First-principles data

- intermetallic Co4InNi (P-6m2, hexagonal): DFT-LDA formation energy 0.32 eV per atom
- rhenium telluride ReTe2 (P-3m1, trigonal): r2SCAN+rVV10 average volume per atom 25.8 Å3/atom
- stannite Cu2HgGeS4 (I-42m), +2% biaxial strain in the (100) plane: r2SCAN+D3(BJ)-ATM+SOC strain energy E_s 3.858 meV/atom, average in-plane stress (tensile positive) 1.562 GPa
- hafnium vanadium lead sulfide HfVPb3S10 (P3m1, trigonal): HSE06+D3(BJ) net magnetization 0.07 μB per atom
- Xe (P6_3/mmc, hexagonal), at 1.5 GPa: HSE06+D3 (remark: without LO-TO splitting) maximum zone-center phonon frequency (no LO-TO splitting) 63 cm-1
- intermetallic FeAlSn (I4mm, tetragonal): MN15-L DOS near E_F (about ±0.2 eV) 0.531 states/eV per atom, mean Fermi velocity ⟨v_F⟩ 3.577 10⁵ m/s, DOS spin polarization near E_F -42.85 %, maximum local spin moment 2.085 Bohr magnetons
- Hg3Pb4S3Se4 (R3m): SevenNet-0 (machine-learned potential) frequency of the lowest Γ-point optical mode (negative values denote imaginary frequencies) -38.60 cm-1
- intermetallic Ta7Ni (Pm-3, cubic): DFT (PBEsol) (remark: without LO-TO splitting) maximum zone-center phonon frequency (no LO-TO splitting) 240 cm-1
- 3R-AgGaO2: HSE06 hybrid DFT (remark: doubtful) hole effective mass (harmonic mean over directions) 0.692 m_0
- Sn3O4 (P21/c): r2SCAN+rVV10 electron band mass 0.52 m_0
- lanthanum iron aluminum selenide La2FeAlSe6 (Fm-3m, cubic): DFT (PBEsol) DOS near E_F (about ±0.2 eV) 0.652 states/eV per atom, DOS spin polarization near E_F -67.82 %, maximum local spin moment 2.004 Bohr magnetons
- KNaPuCl6 (Cm), +1% biaxial strain in the (001) plane: HSE06 hybrid DFT net magnetization 0.44 μB per atom